Simulation summary

formula  space group  system  functional  remark  result  observed
HfGeTi₂O₈  #25  [010], [001] shear strain component = +2.25%  PBE+D3(BJ)  -  mean distance to the nearest neighbour 1.898 Å; shortest distance from Hf to its first shell of neighbours 1.927 Å; longest distance from Hf to its first shell of neighbours 2.029 Å  -
potassium metaniobate  #221  [001], [110] shear strain component = +0.75%  HSE03  -  calculated band gap 2.5 eV  -
Ga₂YLaO₆  #155  -  SCAN  doubtful  hole mass (harmonic mean over directions) 1.691 m_e  -
Li2BeSiO4  Pc  +1.5% uniaxial strain along [010]  optB88-vdW  doubtful: the cell isn't fully relaxed  calculated smallest direct gap 6.204 eV  -
rock-salt yttrium monoselenide  #225  -  DFT (PBEsol)  -  density of states within about 0.2 eV of the Fermi level 0.506 states/eV per atom; mean Fermi velocity 8.378 10⁵ m/s  -
CoBaOSe  #63  biaxially strained by -1.2% in the (001) plane  DFT (PBEsol)  -  volume 19 Å³ per atom  -
AgAuO₈I₂  #160  -  PBE+D3(BJ)  doubtful  formation energy 0.0 eV per atom  -
Pb3Cd2S4Se  R3m  -  MACE-MPA-0 (machine-learned potential)  -  shear modulus (Hill average) 17.52 GPa; Young's modulus (Hill average) 47.38 GPa; Poisson's ratio (Hill average) 0.352; longitudinal speed of sound in a polycrystal 3.307 km/s; transverse speed of sound in a polycrystal 1.581 km/s; elastic Debye temperature 181.1 K  -
K4PbCTe  R3m  -  PBE+D3  -  mean electron effective mass 1.66 electron masses  -
Hf₂PbBaO₆  #123  -  DFT (PBEsol)  doubtful  hole mass (harmonic mean over directions) 1.533 m_e  -
barium monoferrite (BaFe2S4)  I4/m  -  DFT (PBE)  -  lattice constant a 7.757 Å; lattice constant c 5.214 Å; density 3.994 g/cm³; mean distance to the nearest neighbour 2.366 Å; shortest distance from S to its first shell of neighbours 2.204 Å; longest distance from S to its first shell of neighbours 2.204 Å  a = 7.678, c = 5.292 Å (β)
Al₂CdSe₂Te₂  #5  -  LAK  -  calculated band gap 2.4 eV  -